Relaxed structures from a DFT study of interstitial H in amorphous In-Sb oxide (In:Sb = 5:1)

They can include metastable forms and reference structures, such as a clean host or a free molecule. Learned potentials proposed many of the starting structures, and made any amorphous part.

A periodic cell (HIn50O100Sb10, charge -1), relaxed in r2SCAN:
161
Lattice="12.7614 0 0 0 12.7614 0 0 0 12.7614" pbc="T T T"
O 12.468 6.266 0.109
O 2.883 11.78 0.216
O 9.132 11.193 0.348
O 9.182 1.418 0.609
In 4.964 2.335 0.621
In 7.506 12.618 0.796
O 3.974 9.401 0.902
In 1.239 0.548 1.126
O 2.781 2.228 1.149
Sb 1.445 6.268 1.107
O 12.038 11.869 1.068
In 4.844 5.909 1.201
In 8.374 9.512 1.207
O 10.418 4.353 1.303
O 7.719 5.308 1.347
O 12.323 1.824 1.411
In 8.56 3.304 1.511
In 11.426 7.597 1.451
O 5.449 0.413 1.561
O 1.46 9.806 1.568
In 4.589 11.303 1.647
In 10.694 0.509 1.914
O 6.585 2.698 1.892
O 0.95 4.587 1.988
O 3.083 6.928 1.955
O 9.335 7.745 2.12
O 6.011 7.309 2.392
O 6.656 10.43 2.366
O 0.527 7.357 2.455
O 8.274 0.084 2.718
In 11.847 3.52 2.663
O 4.144 4.538 2.7
O 11.364 9.334 2.654
In 2.419 3.32 2.917
In 0.053 10.812 2.857
In 2.655 8.783 2.967
O 1.398 12.463 3.026
O 10.085 2.172 3.052
In 7.773 6.3 3.162
O 9.036 10.322 3.19
In 5.757 1.644 3.486
O 4.14 10.235 3.508
In 5.779 8.874 3.719
O 3.542 1.641 3.926
Sb 9.944 8.762 3.875
Sb 7.592 11.478 3.884
O 11.5 12.185 3.909
O 0.602 2.721 3.973
H 10.987 4.35 4.042
O 10.975 7.183 4.241
O 5.947 12.512 4.293
O 7.629 2.387 4.378
O 8.179 7.981 4.427
O 6.229 5.488 4.528
O 1.003 9.448 4.458
In 0.415 0.759 4.595
O 8.701 4.92 4.631
In 4.133 5.516 4.551
O 3.216 7.479 4.628
In 0.337 7.481 4.724
O 0.177 5.524 4.805
In 9.44 1.421 4.854
O 2.775 3.982 5.133
O 6.778 10.221 5.125
O 5.33 3.018 5.16
Sb 7.107 3.97 5.31
O 8.626 12.257 5.349
O 10.553 9.636 5.466
In 10.66 5.509 5.555
O 5.597 8.024 5.675
In 4.873 11.409 5.725
O 11.355 1.204 5.843
Sb 3.561 2.246 5.793
In 0.712 3.897 5.87
In 11.158 11.653 6.034
O 0.642 12.127 6.192
O 3.486 9.92 6.257
O 1.633 1.912 6.355
In 7.563 8.134 6.424
O 4.056 0.483 6.537
Sb 3.821 7.96 6.515
In 1.349 10.158 6.514
O 8.994 2.388 6.736
O 4.07 6.034 6.69
O 11.571 4.09 6.808
O 9.427 6.773 6.846
O 12.174 7.212 6.893
O 1.833 8.012 6.938
O 6.962 4.112 7.194
In 10.647 8.597 7.387
O 8.647 9.658 7.417
In 7.809 11.773 7.359
O 12.113 10.173 7.488
O 9.902 12.374 7.536
In 10.871 2.329 7.587
O 4.008 2.961 7.551
O 1.345 5.038 7.638
O 5.778 11.086 7.599
O 6.81 0.967 7.702
In 1.244 0.449 7.982
Sb 7.776 2.604 8.275
In 3.458 4.827 8.3
Sb 0.753 6.918 8.288
O 4.462 8.378 8.318
O 7.287 7.426 8.365
O 2.071 10.92 8.452
In 4.791 1.213 8.561
O 12.536 2.232 8.832
In 8.845 6.005 8.843
O 9.014 3.982 8.937
In 4.124 10.367 8.914
O 2.754 0.972 9.245
O 2.442 6.784 9.214
O 8.988 1.449 9.439
In 0.512 4.072 9.425
O 9.873 7.862 9.378
O 12.507 12.518 9.389
O 6.257 2.704 9.511
O 12.318 5.907 9.548
O 0.138 8.358 9.482
In 8.241 9.181 9.454
In 0.261 10.446 9.549
O 8.232 11.293 9.545
In 10.274 12.079 9.479
In 5.729 7.26 9.702
O 4.807 5.428 9.774
O 4.781 12.205 9.909
O 2.487 4.153 10.1
O 6.266 9.365 10.222
O 10.948 10.303 10.302
O 7.388 5.996 10.59
In 6.597 11.689 10.697
In 11.445 7.568 10.833
In 12.268 1.431 10.893
In 6.252 4.217 10.918
O 3.57 9.791 11.017
In 3.129 0.108 11.135
In 3.088 6.32 11.08
O 10.633 2.814 11.179
O 10.485 0.243 11.34
Sb 9.03 1.768 11.413
O 4.125 1.91 11.544
O 0.277 3.502 11.476
O 10.12 6.021 11.482
O 7.397 0.641 11.601
O 0.731 10.446 11.627
O 1.312 1.011 11.819
In 2.332 3.11 11.949
O 8 3.349 11.948
O 4.898 7.086 11.912
In 11.341 4.484 12.238
In 5.506 9.053 12.23
In 11.12 10.79 12.327
In 8.326 6.362 12.433
O 1.9 7.776 12.373
O 7.543 8.303 12.547
O 10.937 8.692 12.531
Sb 2.298 9.763 12.538
O 5.148 4.311 12.646
O 6.142 11.068 12.628
O 2.563 5.158 12.704

A periodic cell (HIn50O100Sb10, charge -1), relaxed in HSE06:
161
Lattice="12.7614 0 0 0 12.7614 0 0 0 12.7614" pbc="T T T"
O 2.979 11.797 0.104
O 12.407 6.238 0.272
O 9.218 11.244 0.426
O 9.102 1.481 0.616
In 4.88 2.315 0.643
O 4 9.449 0.823
In 7.501 12.598 0.778
In 1.188 0.712 1.11
O 2.738 2.341 1.093
Sb 1.436 6.271 1.127
O 12.033 11.909 1.112
O 12.253 1.96 1.165
In 4.854 5.911 1.189
In 8.429 9.553 1.23
In 8.345 3.425 1.262
O 10.287 4.202 1.303
O 7.657 5.431 1.276
O 5.436 0.398 1.517
In 11.484 7.686 1.508
In 10.684 0.592 1.692
O 1.547 9.994 1.67
In 4.622 11.28 1.666
O 6.504 2.733 1.872
O 3.106 6.972 1.854
O 1.011 4.591 1.974
O 9.369 7.807 2.138
O 6.001 7.298 2.419
O 6.66 10.38 2.356
O 0.619 7.429 2.495
O 8.134 0.091 2.723
In 11.823 3.467 2.655
O 4.115 4.609 2.699
O 11.387 9.394 2.71
In 2.446 3.338 2.937
In 0.082 10.891 2.932
In 2.599 8.742 2.989
O 1.296 12.654 2.99
In 7.777 6.32 3.156
O 9.025 10.347 3.236
O 10.519 1.827 3.281
In 5.87 1.583 3.469
O 4.115 10.17 3.455
In 5.73 8.843 3.741
O 3.593 1.685 3.875
H 10.982 4.484 3.86
Sb 9.953 8.8 3.906
Sb 7.532 11.451 3.877
O 0.613 2.738 3.951
O 10.999 7.224 4.224
O 11.622 12.031 4.186
O 5.855 12.438 4.23
O 7.794 2.407 4.261
O 8.211 7.969 4.435
O 6.263 5.399 4.496
O 1.033 9.456 4.532
O 8.723 4.967 4.623
In 4.183 5.519 4.571
O 3.253 7.458 4.631
In 0.322 0.803 4.672
O 0.197 5.575 4.802
In 0.323 7.527 4.79
In 9.507 1.271 4.926
O 5.457 2.884 5.143
O 2.84 3.979 5.11
O 6.715 10.192 5.105
Sb 7.186 3.908 5.261
O 8.483 12.247 5.363
In 10.671 5.539 5.485
O 10.511 9.603 5.532
Sb 3.608 2.235 5.743
O 5.614 7.944 5.69
In 0.762 3.951 5.837
In 4.879 11.382 5.761
O 11.385 1.157 6.065
O 3.532 9.857 6.24
In 11.286 11.588 6.194
O 1.66 1.977 6.325
O 0.758 12.155 6.294
In 7.58 8.012 6.42
O 4.081 0.469 6.462
Sb 3.832 7.908 6.526
In 1.425 10.172 6.581
O 8.96 2.281 6.725
O 11.569 4.106 6.664
O 4.036 5.991 6.712
O 9.447 6.74 6.862
O 12.189 7.268 6.917
O 1.871 7.984 6.997
O 7.016 4.055 7.136
In 10.618 8.582 7.41
O 8.569 9.571 7.42
In 7.796 11.681 7.366
O 4.071 2.929 7.486
O 12.159 10.118 7.538
In 10.804 2.508 7.627
O 1.314 5.078 7.626
O 5.756 11.068 7.64
O 9.854 12.164 7.561
O 6.808 0.894 7.74
In 1.125 0.641 7.979
Sb 7.759 2.551 8.25
Sb 0.748 6.925 8.305
O 4.425 8.29 8.344
In 3.433 4.757 8.353
O 7.281 7.341 8.367
In 4.78 1.138 8.473
O 2.121 10.721 8.53
O 12.472 2.302 8.847
O 9.109 3.926 8.793
In 8.857 5.955 8.835
In 4.139 10.277 8.974
O 2.786 0.814 9.123
O 8.983 1.435 9.432
In 0.5 4.131 9.443
O 2.348 6.579 9.353
O 9.837 7.862 9.396
In 8.155 9.123 9.433
O 12.5 12.554 9.389
O 6.282 2.673 9.489
O 12.247 5.929 9.492
In 10.272 12.072 9.507
O 0.206 8.344 9.571
In 0.298 10.468 9.58
O 8.23 11.216 9.588
O 4.868 5.324 9.691
In 5.712 7.152 9.681
O 2.442 3.702 9.86
O 4.744 12.122 9.966
O 6.191 9.293 10.209
O 11.011 10.335 10.34
O 7.405 5.931 10.582
In 6.595 11.71 10.673
In 11.42 7.59 10.826
In 12.263 1.503 10.911
In 6.151 4.181 10.9
O 3.38 9.422 10.997
In 3.1 0.229 11.087
O 10.598 2.846 11.186
In 2.95 7.109 11.188
O 10.479 0.289 11.351
Sb 9.028 1.76 11.385
O 4.125 1.972 11.532
O 0.267 3.59 11.485
O 10.15 6.031 11.522
O 7.435 0.614 11.59
O 0.727 10.572 11.674
O 1.296 1.046 11.805
In 2.383 3.313 11.891
O 7.942 3.323 11.866
O 4.929 7.101 11.895
In 11.326 4.471 12.315
In 5.584 9.042 12.251
O 2.451 5.419 12.448
In 8.336 6.436 12.369
In 11.195 10.786 12.355
O 7.614 8.368 12.533
O 10.995 8.706 12.548
O 1.649 7.988 12.558
Sb 2.275 9.908 12.609
O 6.22 11.044 12.6
O 5.101 4.297 12.666

A periodic cell (HIn50O100Sb10, charge -1), relaxed in r2SCAN:
161
Lattice="12.7614 0 0 0 12.7614 0 0 0 12.7614" pbc="T T T"
O 2.999 11.76 0.128
O 12.463 6.297 0.187
O 9.224 11.357 0.474
In 5.022 2.246 0.65
O 9.201 1.651 0.747
In 7.59 0.01 0.947
O 4.042 9.4 0.861
O 2.818 2.305 1.148
Sb 1.503 6.303 1.053
In 8.424 9.595 1.116
O 12.124 11.964 1.11
In 1.247 0.673 1.169
In 4.958 5.879 1.25
O 12.304 1.918 1.292
O 7.688 5.293 1.298
O 10.531 4.462 1.441
In 11.484 7.66 1.521
O 5.524 0.38 1.57
O 1.554 9.929 1.623
In 4.678 11.283 1.588
In 10.739 0.591 1.935
O 6.693 2.619 1.916
O 3.166 6.912 1.875
In 8.688 3.424 2.049
O 1.117 4.612 1.955
O 9.37 7.884 2.103
O 6.111 7.367 2.341
O 0.651 7.418 2.449
O 6.703 10.53 2.363
In 12.024 3.592 2.592
O 11.374 9.492 2.586
O 4.366 4.558 2.833
O 8.365 0.219 2.89
In 2.566 3.396 2.946
In 0.111 10.886 2.926
In 7.909 6.439 3.029
In 2.674 8.755 2.961
O 1.377 12.586 3.069
O 10.31 2.281 3.22
O 9.04 10.423 3.187
O 4.164 10.235 3.477
In 5.807 8.907 3.642
In 5.896 1.828 3.65
O 3.571 1.658 3.878
O 0.613 2.745 3.923
O 9.276 5.037 3.9
Sb 9.994 8.902 3.857
Sb 7.596 11.522 3.933
O 11.465 12.268 3.939
O 11.117 7.37 4.143
O 7.832 2.702 4.368
O 8.261 8.052 4.426
O 5.996 12.608 4.364
O 12.701 5.411 4.538
O 0.969 9.488 4.486
O 2.899 7.38 4.649
In 0.33 0.809 4.656
O 6.715 5.445 4.653
In 0.534 7.395 4.681
In 4.627 5.13 4.819
In 9.447 1.339 4.88
O 2.756 3.982 5.119
O 6.728 10.205 5.105
O 5.245 3.01 5.301
O 8.601 12.218 5.443
Sb 8.096 4.315 5.486
In 10.761 5.753 5.491
O 5.491 7.902 5.51
O 10.498 9.736 5.5
In 4.823 11.371 5.689
Sb 3.482 2.184 5.767
In 0.683 3.938 5.797
O 11.311 1.188 6
In 11.147 11.69 6.149
O 3.448 9.841 6.172
O 1.534 1.926 6.314
In 7.468 8.175 6.343
O 0.598 12.134 6.253
Sb 3.727 7.873 6.413
O 3.978 0.417 6.489
H 5.973 3.302 6.544
O 11.45 4.071 6.516
In 1.339 10.155 6.545
O 4.087 5.947 6.717
O 8.875 2.061 6.848
O 9.458 6.837 6.794
O 12.161 7.201 6.787
O 1.793 7.961 7.009
O 6.689 3.732 7.137
In 10.601 8.637 7.367
In 7.755 11.682 7.43
O 3.903 2.883 7.546
O 8.536 9.613 7.463
O 12.1 10.145 7.534
In 10.718 2.541 7.641
O 1.246 5.041 7.568
O 5.707 10.963 7.569
O 9.828 12.186 7.667
O 6.698 0.779 7.879
In 1.016 0.609 7.994
O 7.258 7.265 8.178
O 4.359 8.239 8.234
Sb 7.658 2.444 8.344
Sb 0.658 6.893 8.28
In 3.353 4.753 8.36
In 4.657 1.119 8.541
O 2.079 10.707 8.498
O 8.994 3.935 8.648
O 12.407 2.312 8.839
In 8.874 5.987 8.789
In 4.136 10.235 8.934
O 2.67 0.775 9.161
O 12.131 5.874 9.428
O 2.232 6.516 9.357
O 9.811 7.877 9.368
In 0.484 4.117 9.492
In 5.723 7.133 9.498
O 0.084 8.33 9.504
In 8.15 9.145 9.503
O 12.456 12.561 9.461
O 8.895 1.451 9.578
O 6.142 2.631 9.56
In 0.246 10.46 9.564
In 10.2 12.135 9.624
O 8.159 11.247 9.682
O 4.663 5.427 9.849
O 2.43 3.654 9.879
O 4.72 12.098 9.96
O 6.152 9.158 10.118
O 10.966 10.356 10.397
O 7.351 5.938 10.456
In 11.361 7.63 10.848
In 6.577 11.905 10.779
In 6.103 4.189 10.93
In 12.245 1.517 10.979
O 3.51 9.392 10.984
In 3.049 0.151 11.102
In 3.138 6.876 11.141
O 10.61 2.942 11.175
O 10.456 0.372 11.448
Sb 9.007 1.927 11.53
O 0.288 3.573 11.538
O 10.115 6.041 11.489
O 4.15 1.866 11.554
O 0.789 10.527 11.635
O 7.38 0.772 11.776
O 7.959 3.517 11.79
O 1.306 1.061 11.859
In 2.43 3.222 11.929
O 5.021 7.008 12.069
In 5.607 8.991 12.189
In 11.345 4.543 12.305
In 8.25 6.254 12.326
O 2.482 5.326 12.433
O 7.693 8.322 12.421
In 11.226 10.833 12.412
O 1.787 7.901 12.465
O 10.992 8.744 12.58
Sb 2.335 9.833 12.574
O 6.252 10.986 12.6
O 5.046 4.224 12.704

A periodic cell (HIn50O100Sb10, charge -1), relaxed in HSE06:
161
Lattice="12.7614 0 0 0 12.7614 0 0 0 12.7614" pbc="T T T"
O 3.011 11.735 0.071
O 12.494 6.299 0.206
O 9.152 11.309 0.449
In 5.053 2.255 0.644
O 9.215 1.662 0.773
O 4.042 9.394 0.771
In 7.626 0.024 0.968
Sb 1.518 6.322 1.058
In 8.343 9.581 1.139
O 12.049 11.969 1.1
In 1.26 0.722 1.188
O 2.831 2.329 1.163
O 7.785 5.318 1.284
In 4.944 5.906 1.269
O 12.332 1.943 1.36
O 5.55 0.355 1.472
O 10.576 4.42 1.49
In 11.495 7.72 1.489
In 4.708 11.253 1.487
O 1.538 9.933 1.564
O 3.153 6.944 1.894
In 10.773 0.639 1.978
O 6.695 2.625 1.963
O 1.138 4.644 1.987
In 8.711 3.439 2.082
O 9.37 7.916 2.105
O 6.162 7.379 2.326
O 6.7 10.531 2.339
O 0.636 7.442 2.43
O 11.355 9.5 2.62
In 12.052 3.615 2.658
O 8.351 0.203 2.913
O 4.359 4.616 2.864
In 2.634 8.79 2.937
In 0.094 10.9 2.887
In 2.587 3.425 2.956
In 7.929 6.436 3.034
O 1.331 12.606 3.054
O 9 10.408 3.21
O 10.302 2.266 3.275
O 4.155 10.212 3.379
In 5.779 8.91 3.615
In 5.908 1.836 3.686
O 3.562 1.689 3.893
O 9.269 5.027 3.913
Sb 9.972 8.907 3.877
Sb 7.569 11.518 3.94
O 0.621 2.75 3.967
O 11.468 12.262 3.964
O 11.102 7.394 4.173
O 5.952 12.597 4.312
O 7.833 2.689 4.432
O 12.695 5.425 4.54
O 8.268 8.03 4.451
O 0.918 9.523 4.475
O 6.729 5.415 4.649
O 2.802 7.449 4.649
In 0.307 0.813 4.675
In 0.507 7.421 4.655
In 9.423 1.311 4.928
In 4.657 5.122 4.855
O 2.761 3.992 5.128
O 6.684 10.205 5.081
O 5.227 3.009 5.306
O 5.443 7.901 5.449
Sb 8.096 4.316 5.513
In 10.771 5.76 5.489
O 10.386 9.738 5.545
O 8.508 12.22 5.471
In 4.811 11.399 5.682
Sb 3.462 2.205 5.776
In 0.705 3.974 5.808
O 11.29 1.158 6.038
O 3.42 9.88 6.109
In 11.14 11.67 6.16
O 1.536 1.931 6.33
O 0.584 12.143 6.265
Sb 3.699 7.912 6.366
In 7.445 8.098 6.36
O 3.998 0.459 6.486
H 5.999 3.215 6.508
O 11.472 4.081 6.5
In 1.319 10.162 6.527
O 4.028 5.986 6.684
O 9.528 6.845 6.812
O 12.199 7.218 6.801
O 8.909 1.981 6.918
O 6.727 3.62 7.096
O 1.816 8.019 7.058
In 10.568 8.632 7.406
O 3.892 2.913 7.548
O 12.08 10.129 7.521
In 7.711 11.551 7.485
In 10.73 2.591 7.637
O 1.26 5.057 7.587
O 5.644 10.996 7.558
O 8.399 9.442 7.661
O 9.776 12.004 7.671
O 7.065 6.66 7.754
In 1.013 0.595 7.997
O 6.708 0.734 7.999
O 4.403 8.3 8.145
Sb 0.683 6.915 8.286
Sb 7.675 2.408 8.367
In 3.369 4.796 8.363
In 4.647 1.141 8.53
O 2.036 10.742 8.477
O 9.012 3.901 8.64
In 8.816 5.954 8.684
O 12.403 2.332 8.857
In 4.078 10.259 8.9
O 2.655 0.808 9.164
In 5.816 7.133 9.262
O 2.257 6.567 9.357
O 9.79 7.795 9.411
O 12.417 12.562 9.444
In 0.517 4.118 9.504
O 12.2 5.878 9.455
O 0.041 8.338 9.487
In 0.19 10.457 9.547
O 8.905 1.455 9.629
O 6.163 2.692 9.559
In 10.159 12.21 9.612
O 8.124 11.299 9.75
O 4.688 5.521 9.844
O 2.466 3.733 9.915
In 8.378 9.242 9.898
O 4.695 12.12 9.946
O 6.297 9.013 10.034
O 7.393 5.978 10.406
O 10.828 10.383 10.383
In 6.536 12.013 10.788
In 6.134 4.253 10.921
In 11.405 7.533 10.85
O 3.564 9.398 10.923
In 12.245 1.517 10.975
In 3.031 0.167 11.098
In 3.222 6.799 11.139
O 10.633 2.935 11.235
O 10.459 0.383 11.46
O 0.31 3.564 11.544
O 4.126 1.869 11.58
Sb 9.021 1.949 11.563
O 10.175 6.025 11.606
O 0.824 10.514 11.568
O 7.395 0.807 11.818
O 7.978 3.532 11.772
O 1.284 1.05 11.88
In 2.44 3.229 11.945
In 5.588 8.974 12.046
O 5.051 6.995 12.157
In 8.273 6.274 12.29
O 7.83 8.391 12.266
In 11.389 4.517 12.37
O 1.85 7.879 12.425
In 11.134 10.854 12.401
O 2.518 5.317 12.479
O 11.09 8.757 12.525
Sb 2.351 9.818 12.52
O 6.231 10.927 12.514
O 5.112 4.232 12.715

A periodic cell (In50O100Sb10), relaxed in r2SCAN:
160
Lattice="12.7614 0 0 0 12.7614 0 0 0 12.7614" pbc="T T T"
O 12.421 6.261 0.064
O 2.874 11.766 0.176
O 9.179 1.551 0.544
In 4.817 2.316 0.598
O 9.483 11.398 0.553
In 7.345 0.219 0.814
O 4.051 9.441 0.914
Sb 1.411 6.243 1.028
In 1.229 0.493 1.07
O 12.241 1.721 1.1
O 2.696 2.258 1.092
In 8.351 9.761 1.101
O 12.219 11.809 1.069
In 4.844 5.907 1.237
O 10.499 4.398 1.399
O 7.79 5.221 1.411
O 5.238 0.352 1.521
In 11.346 7.546 1.467
O 6.681 2.334 1.579
In 10.611 0.343 1.671
In 8.63 3.261 1.734
O 1.553 9.791 1.654
O 1.001 4.543 1.911
O 3.042 6.858 1.926
In 4.512 11.262 1.855
O 9.272 7.809 2.103
In 11.982 3.347 2.419
O 0.479 7.281 2.424
O 6.589 10.384 2.414
O 6.005 7.223 2.458
O 8.216 0.099 2.705
O 4.259 4.476 2.732
O 11.367 9.316 2.661
In 2.474 3.331 2.898
In 0.088 10.779 2.901
O 10.263 2.096 2.976
O 1.412 12.477 3.028
In 2.636 8.657 3.058
In 7.835 6.291 3.188
O 8.998 10.371 3.179
In 5.78 1.655 3.403
O 4.11 10.126 3.611
In 5.825 8.807 3.767
Sb 9.886 8.796 3.839
O 3.575 1.668 3.852
O 7.762 2.582 3.933
O 0.566 2.676 3.867
Sb 7.523 11.476 3.874
O 11.51 12.137 3.94
O 10.845 7.163 4.212
O 5.862 12.496 4.211
O 8.118 8.007 4.433
O 0.979 9.311 4.487
In 0.381 0.723 4.599
O 8.902 4.89 4.632
O 12.581 5.334 4.629
In 4.299 5.426 4.627
O 6.396 5.371 4.563
In 0.192 7.348 4.623
In 9.446 1.346 4.707
O 3.23 7.328 4.659
O 2.788 3.963 5.08
O 5.503 2.842 5.164
O 6.732 10.24 5.162
Sb 7.326 3.858 5.334
O 8.533 12.296 5.332
O 10.49 9.631 5.456
Sb 3.594 2.208 5.736
In 10.625 5.581 5.704
O 5.59 7.945 5.716
In 4.829 11.338 5.71
In 0.656 3.852 5.79
O 11.254 1.204 5.863
In 11.143 11.632 6.049
O 0.615 12.093 6.218
O 1.608 1.9 6.258
O 3.471 9.815 6.263
O 4.019 0.422 6.441
O 8.698 2.487 6.447
Sb 3.798 7.866 6.548
In 7.554 8.063 6.462
In 1.338 10.092 6.537
O 11.487 3.991 6.72
O 4.083 5.943 6.757
O 12.13 7.173 6.787
O 9.38 6.805 6.911
O 1.816 7.925 6.972
O 6.846 4.164 7.169
In 10.612 8.605 7.38
O 8.592 9.644 7.42
In 7.772 11.743 7.358
O 4.019 2.896 7.487
O 1.257 5.017 7.518
O 12.082 10.139 7.491
O 9.861 12.364 7.534
In 10.63 2.345 7.593
O 5.71 11.109 7.624
O 6.763 0.947 7.696
In 1.099 0.545 7.958
Sb 7.636 2.651 8.223
Sb 0.684 6.849 8.238
In 3.395 4.728 8.351
O 7.289 7.396 8.416
O 4.389 8.276 8.379
In 4.747 1.086 8.478
O 2.08 10.718 8.475
O 9.069 3.977 8.669
O 12.395 2.175 8.768
In 8.871 5.995 8.966
In 4.128 10.299 8.963
O 2.76 0.744 9.113
O 8.963 1.536 9.29
In 0.393 4.028 9.332
O 2.272 6.522 9.294
O 12.152 5.852 9.411
O 9.864 7.889 9.391
O 0.109 8.292 9.449
O 12.516 12.475 9.416
O 6.16 2.728 9.472
In 8.204 9.168 9.462
In 0.287 10.399 9.549
O 8.251 11.279 9.546
In 10.307 12.042 9.474
In 5.727 7.202 9.716
O 2.357 3.668 9.807
O 4.664 5.431 9.889
O 4.787 12.133 9.995
O 6.228 9.344 10.227
O 10.992 10.295 10.337
O 7.332 5.961 10.613
In 6.647 11.71 10.719
In 11.428 7.534 10.821
In 12.229 1.469 10.915
In 6.137 4.181 10.947
O 3.557 9.598 11.045
In 3.099 0.133 11.086
O 10.595 2.911 11.064
In 3.108 6.677 11.123
O 10.413 0.354 11.252
Sb 9 1.865 11.32
O 0.22 3.552 11.433
O 10.036 6.008 11.44
O 7.388 0.72 11.529
O 4.091 1.94 11.477
O 0.745 10.386 11.645
O 1.308 1.025 11.753
In 2.28 3.15 11.836
O 7.98 3.444 11.772
O 4.965 7.106 12.019
In 11.275 4.498 12.219
In 5.585 9.088 12.268
O 1.845 7.832 12.434
In 11.307 10.683 12.358
O 2.48 5.224 12.492
In 8.261 6.339 12.468
O 10.943 8.636 12.527
O 7.619 8.339 12.558
Sb 2.332 9.796 12.596
O 5.124 4.292 12.725
O 6.548 11.024 12.675
